Compound, Symmetry, System, Theory, Remark, Result, measured
Rb₂LiRhBr₆, P3̄m1, -, r2SCAN+rVV10, without LO-TO splitting, highest optical phonon frequency at Γ 308 cm-1, -
LiCuAl₂, Fm3̄m, -, DFT-r2SCAN, -, ρ 3.86 g/cc; energy relative to competing phases 45 meV per atom; cohesive energy 3.36 eV/atom; density of states at the Fermi energy 0.20 per eV per atom, -
Ti₂BC, P3̄m1, -, DFT-PBEsol, -, thermal pressure coefficient at 300 K (PBEsol) 2.69 MPa/K, -
CaSbTe₂, P4/mmm, -, DFT-PBEsol, -, ρ 5.59 g/cc; density of states at the Fermi energy 0.35 per eV per atom, -
RbYSe₂, R3̄m, -, G0W0 with spin-orbit coupling, -, calculated E_gap 3.41 eV, -
TbAg₂Si₂, I4/mmm, -, "PBEsol, Reuss's bound at 300 K", -, "BR (300 K, PBEsol) 108 GPa", -
YPd2Au, P4/mmm, "wavelength: 633, thickness: 10", "r2SCAN, from the optical spectrum", -, plasma frequency of the Drude term 3.32 eV, -
potassium metasilicate (K₂SiO₃), Cmcm, -, DFT-r2SCAN, -, enthalpy of formation -2.52 eV/atom, "K2SiO3 (phase not stated): formation enthalpy -365.9 kcal/mol, or -2.644 eV/atom (298 K)"